gaseous BH2(CF3) (name: (trifluoromethyl)borane) was studied in binary-encounter-Bethe (BEB) theory on G0W0 levels//ωB97X-D3(BJ) (remark: not checked against measurements), where its total electron-impact ionization cross section at 200 eV equals 6.61 Å², its total electron-impact ionization cross section at 500 eV equals 4.29 Å² and its total electron-impact ionization cross section at 1000 eV equals 2.71 Å².
Within binary-encounter-Bethe (BEB) theory on G0W0 levels//ωB97X-D3(BJ), gaseous MoOF4 (name: tetrafluorooxomolybdenum) (remark: not checked against measurements) is found to have a total electron-impact ionization cross section at 200 eV of 9.07 Å², a total electron-impact ionization cross section at 500 eV of 6.03 Å² and a total electron-impact ionization cross section at 1000 eV of 3.85 Å².
gaseous GeHFCl2 (name: dichlorofluorogermane) was studied in binary-encounter-Bethe (BEB) theory on G0W0 levels//ωB97X-D3(BJ) (remark: not checked against measurements), where its total electron-impact ionization cross section at 200 eV equals 8.31 Å², its total electron-impact ionization cross section at 500 eV equals 4.90 Å² and its total electron-impact ionization cross section at 1000 eV equals 2.98 Å².
Within binary-encounter-Bethe (BEB) theory on G0W0 levels//ωB97X-D3(BJ), gaseous LaF3 (name: lanthanum trifluoride) (remark: not checked against measurements) is found to have a total electron-impact ionization cross section at 200 eV of 7.74 Å², a total electron-impact ionization cross section at 500 eV of 4.98 Å² and a total electron-impact ionization cross section at 1000 eV of 3.13 Å².